| Crystal | System | Method | Remark | Result |
|---|---|---|---|---|
| Si(111):Cl (1 Cl per top Si) | etch step (*Si)3SiCl + NH3(g) → (*Si)3Si(NH2) + HCl(g) (NH3 replacing Cl), in-plane cell area of 1.15 nm² | rev-vdW-DF2//r²SCAN+rVV10 | not checked against measurements | adsorption energy before reaction (negative if bound) -0.12 eV; reaction energy (from the separated reactants to the separated products) 0.39 eV; reaction energy (from the separated reactants to the adsorbed products, before desorption) 0.14 eV; desorption energy of the gaseous product 0.25 eV |
| a-SiO2 surface with an areal OH density of 4.1 × 10¹⁴ cm⁻² | reaction O-H* + SiMe4 → O-SiMe3* + CH4 (first ligand exchange), simulation cell of area 1.45 nm² | r²SCAN+rVV10 | not checked against measurements; one patch of a glass that a learned potential made; the reference surface relaxed to a lower form | adsorption energy before reaction (negative if bound) -0.62 eV; reaction energy (from the separated reactants to the separated products) -1.56 eV; reaction energy (from the separated reactants to the separated products, at the best site found) -1.62 eV; reaction energy (from the separated reactants to the adsorbed products, before desorption) -1.79 eV; desorption energy of the gaseous product 0.23 eV |
| LaF3(0001) | ligand transfer F* + Ga(CH3)3 → CH3* + GaF(CH3)2, which hands CH3 to a top La atom (originally bonded to 9 F), 1.33 nm² cell | rev-vdW-DF2//r²SCAN+rVV10 | not checked against measurements | adsorption energy before reaction (negative if bound) -0.78 eV; reaction energy (from the separated reactants to the adsorbed products, before desorption) 0.80 eV |
| hydroxylated rutile SnO2(110) with terminal OH at 4.7 nm⁻² and bridging OH at 4.7 nm⁻² | reaction O-InEt2* + H2O → O-InEt(OH)* + C2H6 (co-reactant's ligand exchange; following O-H* + InEt3 → O-InEt2* + C2H6; the grafted In is bonded to one O and one OH of the surface), surface supercell of 1.29 nm² | r²SCAN+rVV10 | not checked against measurements; sensitive to the slab's thickness | adsorption energy before reaction (negative if bound) -0.79 eV; reaction energy (from the separated reactants to the separated products) -1.09 eV; reaction energy (from the separated reactants to the adsorbed products, before desorption) -1.39 eV; desorption energy of the gaseous product 0.29 eV |
| bare Ge(111), with adatoms and rest atoms (2×2) | etch step CH2F2(g) → CH2F (on 1 Ge) + F (on 1 Ge) (CH2F2 breaking its C-F bond), in-plane cell area of 1.66 nm² | r²SCAN+rVV10 | not checked against measurements | adsorption energy before reaction (negative if bound) -0.21 eV; reaction energy (from the separated reactants to the product) -1.50 eV |
| AlN(0001) 2×2 (N adatoms, H-covered) | reaction GaCl3(g) + H* → GaCl2* + HCl(g) (exchange with a surface group; the molecule's Cl atom bonds to the surface group's H atom, and the rest of the molecule stays on the surface) at a surface N adatom, surface supercell of 1.00 nm² | r²SCAN+rVV10 | not checked against measurements | adsorption energy before reaction (negative if bound) -1.73 eV; reaction energy (from the separated reactants to the separated products) 0.23 eV |
| bare monoclinic HfO2(001) | etch step *HfBr2 + HBr(g) → *HfBr2-Br + H (on 1 O), where Br is shared with Hf (HBr splitting its H-Br bond; once the site has reacted with 2 HBr), 1.06 nm² cell | ωB97M-V//r²SCAN+rVV10 | not checked against measurements; the surface is metastable, as it has a lower form | adsorption energy before reaction (negative if bound) -0.30 eV |
| (0001) surface of β-Si3N4 covered with NH2 (6.0 nm⁻²) and NH (6.0 nm⁻²) | reaction N-H* + LaCp3 → N-La(C5H5)2* + CpH (first ligand exchange), simulation cell of area 1.50 nm² | r²SCAN+rVV10 | not checked against measurements | adsorption energy before reaction (negative if bound) -1.23 eV; reaction energy (from the separated reactants to the separated products) 0.69 eV; reaction energy (from the separated reactants to the separated products, at the best site found) 0.32 eV; reaction energy (from the separated reactants to the adsorbed products, before desorption) 0.17 eV; desorption energy of the gaseous product 0.52 eV |